Simulation summary

## Sr2Ag3Zn4Sn (space group C222, #21), Cd replacing Zn (Cd_Zn) (site 1 of 3), sublattice concentration 1/12
HSE06 hybrid DFT results
remark: doubtful: it includes the strain energy of another functional's geometry
substitution energy: -0.04 eV

## TiWCr2N2(110) surface (space group P4mm, #99), 8.3 Å thick
DFT (PBEsol) results
density of states within about 0.2 eV of the Fermi level: 0.465 states/eV per atom

## YGe3 (space group Cmcm, #63)
r2SCAN meta-GGA results
volume: 20.7 Å³ per atom

## FeCo4 (space group R-3m)
PBEsol+DMFT results
largest lasting moment of a d shell in the paramagnet: 2.218 μB
largest instantaneous moment of a d shell: 2.568 μB